| Compound | Space group | System | Method | Lattice contribution to the thermal conductivity at 300 K, maximized over direction (Boltzmann equation, r2SCAN functional) [W m-1 K-1] | Tr(κ_L)/3 of the isotopically pure material at 300 K (BTE, r2SCAN functional) [W m-1 K-1] | Fractional four-phonon contribution to the inverse lifetime of heat-carrying phonons at 300 K from Boltzmann transport theory at the r2SCAN level [%] | Phonon mean free path at 50% cumulative lattice thermal conductivity at 300 K (BTE, r2SCAN) [nm] | κ_L along a at 300 K (BTE, r2SCAN) [W m-1 K-1] | b-axis κ_l at T = 300 K obtained by solving the BTE with the r²SCAN functional [W m-1 K-1] |
|---|---|---|---|---|---|---|---|---|---|
| As1 Ga1 Li1 | P-3m1, no. 164 | temperature: 300 | r2SCAN | 8.70 | 8.44 | 8.3 | 78.9 | 8.23 | 8.23 |